Computed values

1. SnPbS2 (space group Amm2, no. 38), (010) face, t_film = 10.3 Å: HSE06@PBE conduction band minimum below the vacuum level 3.71 eV
2. AlN, (10-10) face, t_film = 8.1 Å: rSCAN conduction band minimum below the vacuum level 2.95 eV; vs observed: AlN (wurtzite, P63mc): electron affinity = 1.9 eV (298 K)